{"compound": "surface step Rh(C2H4)(acac)* → Rh(C2H4)* + acac* on the Rh(100) surface", "system": "acac: acetylacetonate", "method": "harmonic transition-state theory on r2SCAN+rVV10//rev-vdW-DF2", "remark": "the same calculation in rev-vdW-DF2 missed its lab check on barriers", "log10(kf/s⁻¹) at 200 °C": 8.4, "log10(kf/s⁻¹) at 300 °C": 9.2, "log10(kf/s⁻¹) at 400 °C": 9.8, "log10 of the site-normalized backward rate constant in s⁻¹ at unit coverages, 300 °C": 10.6}
{"compound": "the reaction NH3* → NH2* + H* on Ir(211) precovered with 1.6 acac per nm²", "system": "1.82 nm² cell, acac: acetylacetonate", "method": "harmonic transition-state theory on r2SCAN+rVV10//rev-vdW-DF2", "remark": "the same calculation in rev-vdW-DF2 missed its lab check on clean surfaces' barriers; the layer rearranges into a lower form than its reference; the layer has a lower arrangement that the search missed; counts from the reactant's rearranged layer; the search may have missed a lower arrangement of the layer", "log10(kf/s⁻¹) at 200 °C": 2.5, "log10(kf/s⁻¹) at 300 °C": 4.4, "log10(kf/s⁻¹) at 400 °C": 5.7}
{"compound": "reaction AlH(CH3)2* → AlH(CH3)* + CH3* on Al-terminated RuAl(100) precovered with 2.5 (EtCp) per nm²", "system": "1.61 nm² of surface per periodic cell", "method": "harmonic transition-state theory on r2SCAN+rVV10//rev-vdW-DF2", "remark": "the same calculation in rev-vdW-DF2 missed its lab check on clean surfaces' barriers; the layer rearranges into a higher form than its reference, and a lower one may exist; the barrier may be too high, as the path starts above the reactants' lowest state; the search may have missed a lower arrangement of the layer; the barrier may be too low, as DFT didn't follow the whole path", "log10(kf/s⁻¹) at 200 °C": -8.9, "log10(kf/s⁻¹) at 300 °C": -5.1, "log10(kf/s⁻¹) at 400 °C": -2.4, "log10 of the site-normalized backward rate constant in s⁻¹ at unit coverages, 300 °C": 0.5}
{"compound": "dissociation of adsorbed HCOOH into adsorbed HCOO and H on CO-precovered Mo(321) (9.0 CO per nm²)", "system": "1.11 nm² of surface per periodic cell", "method": "harmonic transition-state theory on r2SCAN+rVV10//rev-vdW-DF2", "remark": "the same calculation in rev-vdW-DF2 missed its lab check on clean surfaces' barriers; the surface itself rearranges; the layer has a lower arrangement that the search missed; the search may have missed a lower arrangement of the layer", "log10(kf/s⁻¹) at 200 °C": 5.9, "log10(kf/s⁻¹) at 300 °C": 7.1, "log10(kf/s⁻¹) at 400 °C": 8.0}
{"compound": "the reaction AlH2(iPr-amd)* → AlH2* + iPr-amd* on Al/Cu-terminated θ-CuAl2(101)", "system": "iPr-amd: N,N'-diisopropylacetamidinate", "method": "harmonic transition-state theory on optB88-vdW//rev-vdW-DF2", "remark": "the same calculation in rev-vdW-DF2 missed its lab check on barriers", "log10(kf/s⁻¹) at 200 °C": 1.4, "log10(kf/s⁻¹) at 300 °C": 3.3, "log10(kf/s⁻¹) at 400 °C": 4.6, "log10 of the site-normalized backward rate constant in s⁻¹ at unit coverages, 300 °C": 4.0, "log10 of the reactive sticking coefficient at 300 °C": -3.9}
{"compound": "reaction Co(Cp)* → Co(cyclo[CCHCHCHCH])* + H* on Co/Si-terminated CoSi2(110)", "method": "harmonic transition-state theory on r2SCAN+rVV10//rev-vdW-DF2", "remark": "the same calculation in rev-vdW-DF2 missed its lab check on barriers", "log10(kf/s⁻¹) at 200 °C": 4.1, "log10(kf/s⁻¹) at 300 °C": 5.8, "log10(kf/s⁻¹) at 400 °C": 7.0, "log10 of the site-normalized backward rate constant in s⁻¹ at unit coverages, 300 °C": 6.0}
{"compound": "reaction Ru(C6H6)(tmm)* → Ru(C6H6)* + tmm* on Ru(0001) precovered with 3.1 tmm per nm²", "system": "1.59 nm² cell, tmm: trimethylenemethane", "method": "harmonic transition-state theory on optB88-vdW//rev-vdW-DF2", "remark": "the same calculation in rev-vdW-DF2 missed its lab check on clean surfaces' barriers; only an estimate, as no saddle converged; may be too fast, as any rise to the separated fragments isn't counted", "log10(kf/s⁻¹) at 200 °C": -55.4, "log10(kf/s⁻¹) at 300 °C": -43.3, "log10(kf/s⁻¹) at 400 °C": -34.9, "log10 of the reactive sticking probability at 300 °C, assuming no blocking by the layer": -54.3}
{"compound": "reaction Al(dmap)Cl2* → Al(dmap)Cl* + Cl* on Al/Cu-terminated η2-CuAl(001) (axes b < c < a)", "system": "dmap: 1-dimethylamino-2-propoxide", "method": "harmonic transition-state theory on optB88-vdW//rev-vdW-DF2", "remark": "the same calculation in rev-vdW-DF2 missed its lab check on barriers", "log10(kf/s⁻¹) at 200 °C": 11.0, "log10(kf/s⁻¹) at 300 °C": 11.2, "log10(kf/s⁻¹) at 400 °C": 11.4, "log10 of the site-normalized backward rate constant in s⁻¹ at unit coverages, 300 °C": 8.1, "log10 of the reactive sticking coefficient at 300 °C": 0.0}
{"compound": "reaction Ni(iPr-amd)2* → Ni(CH3CH(CH2)NC(CH3)NCH(CH3)CH3)(iPr-amd)* + H* on Al/Ni-terminated NiAl(110) precovered with 12.2 Al per nm²", "system": "1.64 nm² cell, iPr-amd: N,N'-diisopropylacetamidinate", "method": "harmonic transition-state theory on optB88-vdW//rev-vdW-DF2", "remark": "the same calculation in rev-vdW-DF2 missed its lab check on clean surfaces' barriers; the surface itself rearranges; may be too fast, as any rise to the separated fragments isn't counted", "log10(kf/s⁻¹) at 200 °C": 0.5, "log10(kf/s⁻¹) at 300 °C": 2.7, "log10(kf/s⁻¹) at 400 °C": 4.2, "log10 of the reactive sticking coefficient at 300 °C": 0.0}
{"compound": "reaction of adsorbed Si2H6 with adsorbed bromine to form adsorbed SiH3SiH2 and adsorbed HBr on Mo/Si-terminated tetragonal MoSi2(110)", "method": "harmonic transition-state theory on RPBE//rev-vdW-DF2", "remark": "an adsorbate has partly split", "log10 of the forward rate constant in site⁻¹ s⁻¹ at 200 °C and unit coverages": 1.1, "log10 of the forward rate constant in site⁻¹ s⁻¹ at 300 °C and unit coverages": 3.1, "log10 of the forward rate constant in site⁻¹ s⁻¹ at 400 °C and unit coverages": 4.6, "log10 of the site-normalized backward rate constant in s⁻¹ at unit coverages, 300 °C": 11.3}